AgCuAl2S4 (I-42m) by HSE06 -> magnetic moment 0.0 μB/atom
BaCu2O2 (I41/amd) by AMSET without the carriers' screening of phonons (r2SCAN's bands fitted to HSE06's, with spin-orbit coupling) -> share of polar phonons in the pure crystal's scattering of electrons at 600 K 99 %, ratio of the best axis's peak power factor with electrons at 600 K by AMSET to the worst axis's at that doping 2.6, peak power factor with electrons at 600 K by AMSET along the best axis 3.2 μW/(cm K²), conductivity with 10¹⁹ electrons per cm³ at 600 K by AMSET 19 S/cm, mobility with 10¹⁹ electrons per cm³ at 600 K by AMSET 12 cm²/(V s)
Li₈TiS₆ (P6₃cm), temperature: 300, mass of: Li, mass: 23.0 by Boltzmann equation in r2SCAN, with Li's mass set to 23 -> mean lattice thermal conductivity at 300 K by the Boltzmann equation in r2SCAN, with one element's mass changed 2.34 W/(m K), lattice thermal conductivity in its best direction at 300 K by the Boltzmann equation in r2SCAN, with one element's mass changed 2.34 W/(m K), lattice thermal conductivity in its worst direction at 300 K by the Boltzmann equation in r2SCAN, with one element's mass changed 2.34 W/(m K), ratio of the best direction's lattice thermal conductivity to the worst's at 300 K by the Boltzmann equation in r2SCAN, with one element's mass changed 1.00, mean lattice thermal conductivity with one isotope of each element at 300 K by the Boltzmann equation in r2SCAN, with one element's mass changed 2.39 W/(m K), mean width of the phonons, as a share of their frequency, at 300 K by the Boltzmann equation in r2SCAN, with one element's mass changed 2.84 %
NaAs (P2₁/c), (100) face by r2SCAN+rVV10 -> surface energy 0.3 J/m2
CuTi₂O₂(PO₄)₂ (P2₁/c) by r2SCAN+U -> density 3.73 g/cm³, energy above competing phases -6 meV/atom [measured: density = 3.71 g/cm³ (α, powder)]
HfNF (P2₁/c) by r2SCAN -> electronic permittivity by r2SCAN 5.18
TiTaCu (P4/nmm) by r2SCAN -> magnetic moment 0.0 μB/atom
CaPo (Fm-3m) by HSE06 -> formation energy -1.6 eV/atom
Hg₂CdTe₂S (Cmc2₁) by Boltzmann equation in r2SCAN+rVV10 -> share of the lattice thermal conductivity that is tunnelling between modes at 300 K by the Boltzmann equation in r2SCAN 19.77 %, ratio of the best direction's lattice thermal conductivity to the worst's at 300 K by the Boltzmann equation in r2SCAN 1.27, lattice thermal conductivity in its worst direction at 300 K by the Boltzmann equation in r2SCAN 0.40 W/(m K), mean width of the phonons, as a share of their frequency, at 300 K by the Boltzmann equation in r2SCAN 7.17 %, mean lattice thermal conductivity in r2SCAN with dispersion forces at 300 K 0.449 W/(m K)
Li₆TaNbTe₈ (P4̄m2), (100) face by r2SCAN -> surface energy 0.2 J/m2
ZnIn2SnP4 (I-42m) by Boltzmann equation in r2SCAN -> share of the lattice thermal conductivity that is tunnelling between modes at 300 K by the Boltzmann equation in r2SCAN 0.18 %, ratio of the best direction's lattice thermal conductivity to the worst's at 300 K by the Boltzmann equation in r2SCAN 1.01, lattice thermal conductivity in its worst direction at 300 K by the Boltzmann equation in r2SCAN 38.14 W/(m K), mean width of the phonons, as a share of their frequency, at 300 K by the Boltzmann equation in r2SCAN 0.33 %, mean lattice thermal conductivity in r2SCAN at 300 K 38.31 W/(m K)
cubic ZrV₂O₇ (Pa3̄) by Meep, on r2SCAN+U with the gap of HSE06 -> wire-grid extinction ratio at 365 nm 0.0 dB, wire-grid transmittance at 365 nm 96 %